At the r2SCAN+rVV10 level, lithium and hafnium co-doped AlN, rocksalt phase, at 2.08% and 4.17% of the cation sites, respectively (cell and ions relaxed to zero stress, single Al<sub>45</sub>Hf<sub>2</sub>LiN<sub>48</sub> SQS cell) shows an effective coordination number of Al of 5.9, a mean bond length of Al of 2.024 Å, an effective coordination number of Li of 6.0, a mean bond length of Li of 2.123 Å, an effective coordination number of Hf of 5.9 and a mean bond length of Hf of 2.114 Å.
According to r2SCAN+rVV10, initially bare hexagonal La2O3(0001), after adsorbing 11.6 HBr per nm² (1.20 nm² cell) (remark: a rebuilt layer, which a real surface needn't reach; from a provisional projection) has a mean Br-La ICOHP (added Br bonded to 3 La) of -2.01 eV and a mean Br-La bond order ICOBI (added Br bonded to 3 La) of 0.34.
According to r2SCAN ΔSCF on r2SCAN+rVV10 geometries, a surface Ti atom (bonded to 5 O, and to F of the adsorbate; 0.7 Å below the adsorbate-free surface's top heavy atom; one of 2 alike) beside intact adsorbed MoF6 on clean anatase TiO<sub>2</sub>(101) surface (coverage = 0.86/nm2) (remark: its lab check passed, but had no case like this; at best metastable, as a reacted form is lower; less sure for a transition metal in a compound) has a core-level Ti 2p3/2 binding-energy shift (relative to the substrate's own line) of 0.02 eV, an initial-state part of the Ti 2p3/2 shift (relative to the substrate's own line) of -0.19 eV and a final-state (screening) part of the Ti 2p3/2 shift (relative to the substrate's own line) of 0.21 eV.
According to HISS, interstitial O in amorphous In-Ga-Zn oxide (In:Ga:Zn = 2:1:2) (at a site where it rests at charge 0 as a peroxide ion, with O bonded to Ga at 1.88 Å, In at 2.24 Å, and O bonded to In at 2.19 Å, In at 2.24 Å) (remark: a learned potential made the glass; not checked against measurements, and a related check on crystals missed; a single hole may be bound too weakly; one site in one model; includes a lasting rearrangement of the glass; a lower form of another sort isn't counted) has an effective correlation energy U of -1.03 eV.
According to r2SCAN ΔSCF, S on As's site next to Si on As's site in zinc-blende GaAs (F-43m) (charge 0, atom: Ga with 1 Si at 2.37 Å, 2 As at 2.46 Å and 1 S at 2.54 Å, 2.4 Å from the defect) (remark: such values missed their lab check, which had only other elements; one k-point can split like atoms by about 0.3 eV) has a core-level Ga 2p binding-energy shift (relative to the perfect crystal) of 0.02 eV, an initial-state part of the Ga 2p shift (relative to the perfect crystal) of -0.01 eV and a final-state (screening) part of the Ga 2p shift (relative to the perfect crystal) of 0.03 eV.
According to PBEsol ΔSCF on r2SCAN+rVV10 geometries, an O atom (bonded to H and C; donating an H bond to O) of intact adsorbed acetic acid on hydroxylated monoclinic (-111) HfO<sub>2</sub> with surface densities of 2.3 × 10¹⁴ cm⁻² terminal OH, 2.3 × 10¹⁴ cm⁻² bridging OH and 2.3 × 10¹⁴ cm⁻² H<sub>2</sub>O (coverage = 0.76/nm2) (remark: not checked against measurements; at best metastable, as a reacted form is lower) has a core-level O 1s binding-energy shift (relative to O bonded to H and C in gaseous AcOH) of -2.11 eV.
At the r²SCAN level, a Bi<sub>Sc</sub> center in ScAl<sub>7</sub>N<sub>8</sub> (Cm) (alloy with an ordered atomic arrangement) (remark: the spin is unsure) shows a unpaired electrons (charge +2) of 0.0, a unpaired electrons (charge +1) of 1, a unpaired electrons (charge 0) of 0.0, a unpaired electrons (charge -1) of 1, a local moment on the Bi atom (charge +1, in its PAW sphere) of 0.05 μB and a local moment on the Bi atom (charge -1, in its PAW sphere) of 0.30 μB.
According to r2SCAN+rVV10, an O vacancy near the interface of amorphous Al2O3 on SnO(001) (4.9 Å into the amorphous Al2O3 from interface 2, at a site bonded to 3 Al, Fermi level at the VBM of SnO, against O2 molecules) (remark: one site in one model; a lower structure may be missing; not checked against measurements) has a formation energy (charge +2) of 6.68 eV.
At the r²SCAN level, an O atom (bonded to 2 In and 2 Zn; 3.20 Å from the defect) at an O vacancy with one H 2.9 Å away (charge -1; as H on metal; the missing O was bonded to 4 Zn; the metals nearest to the vacant site are Zn at 1.5 Å, Zn at 1.6 Å, Zn at 1.8 Å, Zn at 2.3 Å and Zn at 3.2 Å) in amorphous ternary oxide containing indium and zinc in a mole ratio of 1 to 2 (remark: not checked against measurements; a learned potential made the glass; it may ionize in a larger cell; metals trap two of the electrons, and in HSE06 such forms are almost never as stable as charge +1; without the cell's charged background, about 0.2 eV higher per unit of positive charge; with the core hole its sign may differ) shows an initial-state O 1s binding-energy shift (relative to its element's mean in the defect-free film) of -0.18 eV and an initial-state O 1s binding-energy shift (relative to the same atom without the defect) of -0.18 eV.
At the r2SCAN+rVV10//rev-vdW-DF2 level, the reaction Al(CH3)2Cl* → Al(CH3)2* + Cl* on Al-terminated RuAl(100) precovered with 1.9 PF3 per nm² (1.07 nm² cell) (remark: the same calculation in rev-vdW-DF2 missed its lab check on clean surfaces' barriers; an adsorbed state may be short-lived) shows an activation barrier from the adsorbed reactant of 0.53 eV.
At the RPBE on rescaled rev-vdW-DF2 geometries level, outdiffusion of boron at the NiSi<sub>2</sub>(111) surface with Si termination (2.0 B/nm², most stable site at 2.58–5.16 Å depth → most stable site at depth ≤ 2.58 Å) (remark: not checked against measurements; the saddle leads to a state with a displaced host atom; not the effective barrier, as the route passes a lower minimum that would trap the atom) shows an energy of the saddle point relative to the starting site (without zero-point energy) of 0.13 eV.
According to RPBE at r2SCAN's lattice, B on C's site next to interstitial F in 4H-SiC (P63mc) (4H polytype, charge +1, Cs symmetry, local vibrational mode: the 2nd highest of 2, in a phonon gap) (remark: its lab check passed, but had no case like this) has a harmonic wavenumber of 651 cm-1.
At the r2SCAN on HSE06 geometries level, the As<sub>Ge</sub>-Si<sub>Ge</sub> associate in rutile germania (P4<sub>2</sub>/mnm) (charge 0, spin 1/2, about C2v symmetry, nucleus: As with 6 O at 1.94 to 1.95 Å, part of the defect and with the most spin) (remark: this charge is never the stable one; the isotropic part lacks core polarization; in a test radical the isotropic part was over 25% off the all-electron value) shows an isotropic ⁷⁵As hyperfine coupling a of 7365 MHz and an axial ⁷⁵As hyperfine coupling b (A∥ = a + 2b) of -4.03 MHz.
At the HSE level, the Sn<sub>Si</sub>-F<sub>i</sub> associate in c-silicon (M<sub>tot</sub> = 1 μ_B at q = 0, M<sub>tot</sub> = 0 μ_B at q = -1, metastable state at q = 0) (remark: one charge is never the lowest (negative U); such barriers missed their lab check, and real ones can be far lower) shows a classical capture barrier from the configuration-coordinate curves (electron capture at charge 0) of 0.74 eV, a Marcus capture barrier (electron capture at charge 0) of 0.68 eV and a Marcus capture barrier (hole capture at charge -1) of 0.01 eV.
At the r2SCAN ΔSCF on r2SCAN+rVV10 geometries level, an O atom (bonded to C, and to C of the surface) of intact adsorbed acetic acid on bare diamond(100), with symmetric dimers (2×1) (coverage = 0.99/nm2) (remark: a lower magnetic state wasn't used; at best metastable, as a reacted form is lower) shows a core-level O 1s binding energy (from the vacuum level of the adsorbate-free surface, calibrated to one measured line) of 537.21 eV.
According to HSE, C migration by the vacancy mechanism in cubic Y2O3 (Ia-3) (path: the lowest for long-range travel, on O's site, paired with a vacancy of O, charge -2) (remark: not checked against measurements) has a migration barrier of 2.36 eV.
According to r²SCAN, a Zn atom (bonded to 4 O; 3.58 Å from the defect) at an O vacancy holding one H (charge +1; as H on metal; the missing O was bonded to 1 In and 2 Zn; nearest metals Zn at 1.7 Å, Zn at 1.9 Å, In at 2.2 Å, Zn at 3.3 Å and Zn at 3.5 Å) in amorphous In-Zn oxide (In:Zn = 1:1) (remark: such values missed their lab check; a learned potential made the glass) has a quadrupole coupling C_Q of ⁶⁷Zn of 23.1 MHz and a field-gradient asymmetry η of 0.88.
According to ωB97M-V//ωB97X-D3(BJ), gaseous Mo(vtms)(CO)4 (name: tetracarbonyl(vinyltrimethylsilane)molybdenum) (remark: a structure keeps a stray imaginary mode) has a change in the cation's energy on relaxing from the neutral's geometry of -0.36 eV and a change in the anion's energy on relaxing from the neutral's geometry of -0.77 eV.
According to rev-vdW-DF2, the band of the O-H stretch of hydrogen-bonded OH bonded to two Al (mixed with the O-H stretch of weakly hydrogen-bonded OH bonded to two Al; one mode per cell) at the reacting site after the step O-H* + SiH2Cl2 → O-SiH2Cl* + HCl on hydroxylated (0001) surface of α-Al<sub>2</sub>O<sub>3</sub> at a bridging OH coverage of 15.3 nm⁻² (cell covering 1.4 square nanometres) (remark: not checked against measurements; the product may have lower forms) has an infrared intensity (per cell, field normal to the surface) of 42 km/mol.
At the r2SCAN+rVV10 level, the etch step HF(g) → F (on 2 Ni) + H (on 2 Ni) (HF breaking its H-F bond) on clean Ni(100) surface (simulation cell with a 0.96 nm² cross-section parallel to the surface) (remark: not checked against measurements) shows an activation barrier (from the adsorbed state) of 0.09 eV, a transition-state energy (relative to the separated reactants) of -0.24 eV, a reverse barrier of 1.16 eV and an overall barrier (largest rise from any state to a later one) of 0.09 eV.
According to PBEsol on HSE06 geometries, the Sc<sub>Al</sub>-V<sub>N</sub> associate in wurtzite aluminum nitride (charge +2, spin 1/2, about Cs symmetry, nucleus: Al with 4 N at 1.86 to 1.91 Å, 6.17 Å from the atom with the most spin, mean of 2 alike) (remark: the isotropic part lacks core polarization) has an isotropic ²⁷Al hyperfine coupling a of 6.61 MHz and an axial ²⁷Al hyperfine coupling b (A∥ = a + 2b) of 0.59 MHz.
According to HSE06 on r2SCAN+rVV10 geometries, an unsupported (011) nanosheet comprising 8 cationic layers of orthorhombic Pca21-Hf<sub>0.5</sub>Zr<sub>0.5</sub>O<sub>2</sub> (polar axis along c, alternating Hf and Zr planes, clean surfaces) (remark: not checked against measurements; it may have no barrier to the lower form; only metastable) has a vacuum level at the polarization's positive face minus that at its negative face of -1.86 eV.
At the r²SCAN level, interstitial Cl in amorphous In-Ga-Zn oxide (In:Ga:Zn = 5:1:6) (at a site where it rests at charge -1 as a chloride ion, with Cl bonded to Zn at 2.45 Å, Zn at 2.53 Å, In at 2.63 Å, In at 2.75 Å, Fermi level at the conduction band minimum, against ½Cl2) (remark: a learned potential made the glass; not checked against measurements; one site in one model) shows a formation energy (charge -1) of -0.15 eV.
At the rev-vdW-DF2 + harmonic transition-state theory level, nitrogen diffusion from below toward the W(110) surface (6 N adatoms per cell (10.5 per nm²), the least tightly bound one going from its lowest-energy absorbed state 2.15–4.3 Å deep to the lowest-energy one up to 2.15 Å deep, the rest staying on the surface) (remark: not checked against measurements) shows a log10 of the rate constant in s⁻¹ (200 °C) of -0.2, a log10 of the rate constant in s⁻¹ (300 °C) of 2.1 and a log10 of the rate constant in s⁻¹ (400 °C) of 3.7.